Simulation summary

Calculations on triclinic Cr(O2)F4 [P-1, triclinic] with r2SCAN+rVV10 yield an EFG Vzz (Cr) of 11.9 ×10²¹ V/m², a quadrupole asymmetry parameter for chromium of 0.54, a modulus of the chromium nuclear quadrupole coupling e²Qq/h of 43.2 MHz, a highest ν_NQR(Cr) of 22.6 MHz, an EFG Vzz (O) of 12.9 ×10²¹ V/m² and a quadrupole asymmetry parameter for oxygen of 0.30.
With DFT-r2SCAN, we obtain for orthorhombic K2NaLiS2 [Ibam, orthorhombic] a mean atoms-in-molecules (AIM) charge on K of 0.79 e, a mean atoms-in-molecules (AIM) charge on Na of 0.81 e, a mean atoms-in-molecules (AIM) charge on Li of 0.88 e and a mean atoms-in-molecules (AIM) charge on S of -1.63 e.